| Compound | System | Theory | Remark | low-temperature edge of the ALD window for temperatures scanned from 50 to 400 °C [°C] |
|---|---|---|---|---|
| three-step thermal Cu ALD (Cu(acac)2 → CH$_{3}$CH$_{2}$I → H$_{2}$) on Cu(111) | doses: 10 Pa for 2 s then 100 Pa for 10 s then 100 Pa for 10 s, with 5 s purges, acac: acetylacetonate | a mean-field microkinetic model on optB88-vdW//rev-vdW-DF2 (worse than guessing on published processes) | this model missed its lab check; the precursor already loosens a ligand as it lands; the model has no sink for the precursor's carbon, so any that stays limits growth; the window has gaps | 125 |